DFT results

formula & space group & system & method & remark & result \\
\hline
Mo & No. 229 & randomly placed interstitial B atoms, concentration of 6.0 per 100 host sites & LDA on PBEsol geometries & - & density of states at the Fermi level 0.67 states/(eV atom) \\
vapor-phase conversion of Ru(C$_{6}$H$_{6}$) into RuH(C$_{6}$H$_{6}$)(OH) via H$_{2}$O oxidative addition & - & - & ωB97M-V//ωB97X-D3(BJ) (ωB97X-V for some structures) & this method missed its lab check on activation energies & activation enthalpy at 298 K (from separated reactants, singlet path) 31.6 kJ/mol \\